Calculated properties

At the SCAN level, Mo3As2P (R32) (remark: doubtful: it includes the strain energy of another functional's geometry) shows an energy of mixing from MoP and MoAs in the P-6m2 structure of 14.19 meV/atom.